Calculated properties

Crystal; Case; Method; on-site force constant along the stiffest axis (all other atoms fixed) [eV/Å²]; on-site force constant along the intermediate principal axis (all other atoms fixed) [eV/Å²]; on-site force constant along the softest direction (all other atoms fixed) [eV/Å²]
hexagonal GaN; (B_Ga–Va_N) defect complex, charge +1, C3v symmetry, atom: the defect's B, with 3 N as neighbours; r2SCAN; 26.2; 25.3; 15.7
diamond (C); (B_C–B_C) defect complex, charge 0, D3d symmetry, atom: one of the defect's two B, with 3 C and 1 B as neighbours; r2SCAN; 44.1; 43.0; 16.9